When CoPd3 intermetallic (R-3m, No. 166) (under 15 GPa pressure) is calculated with MEAM (force field), the V/N is 13.2 Å3/atom. We ran r2SCAN on GdGaO3 (Pm-3m) and found that its V/N is 11.1 Å3/atom. When ZrTeSe4 (C2/m, No. 12) is calculated with r²SCAN+rVV10, the V/N is 27.0 Å3/atom. When Au2CuIn (I-4m2) is calculated with PBEsol, the V/N is 16.5 Å3/atom.